When SnPbSrBa₅O₂ (P4/mmm) is calculated with PBE+D3, the calculated band gap is 0.00 eV.

We ran DFT (PBE) on CdPbSSe (R3m) and found that its directionally averaged hole effective mass (harmonic mean) is 0.309 m_0.

When a freestanding sheet of aurous iodide (P4₂/ncm) (1-layer) is calculated with PBE+D3(BJ), the EA is 3.13 eV.

When the AlNi₂As(100) surface (Pmn2₁) (3.5-Å-thick slab) is calculated with PET-OMat-S (machine-learned potential), the surface energy σ is 1.32 J/m2.

We ran hybrid DFT (HSE06) on the magnesium germanium diphosphide(010) surface (Pna2₁) (8.2-Å-thick slab) and found that its calculated band gap is 2.15 eV. Experiment gives bulk MgGeP2 (sphalerite, F-43m) a band gap of 2.0 eV.

When the Ge₂N₂O(010) surface (Cc) (10.8-Å-thick slab) is calculated with DFT (PBEsol), the ionization potential is 6.66 eV.

When V substituting for Ti in SnTiS4 (P-3m1) (1 in 4) is calculated with r²SCAN+D3(BJ), the maximum site-projected spin moment is 1.173 μB.

When C substituting for N (site 1 of 4) in Mg2GeSiN4 (Pc) (1 in 16) is calculated with PBE+D3, the net spin magnetization integrated over the cell is 1 μB and the maximum site-projected spin moment is 0.624 μB.

When Cu₃InO₂ (R3̄m) is calculated with RPBE (remark: doubtful: it includes the strain energy of another functional's geometry), the formation enthalpy is -0.32 eV per atom.

We ran DFT (LDA) on lithium at the zinc position in zinc aluminate spinel (Fd3̄m) (1 in every 4 substituted) and found that its unit-cell edge length a is 8.004 Å, its ⟨d⟩ from the doped site to its 4 NNs is 1.925 Å and its change in cell volume per atom is -0.800 %.

We ran DFT (r2SCAN) on the (101) surface of C16 Zr2Ni (I4/mcm) (8.2 Å film) and found that its WF is 3.51 eV.

When neutral antisite tantalum on the niobium sublattice (next to 2 As and 4 P) in Nb₃TaAsP₃ (Pmm2) (32-atom supercell) is calculated with r²SCAN+SOC, the near-Fermi-level density of states (DOS, window half-width ≈ 0.4 eV) is 0.208 states/eV per atom.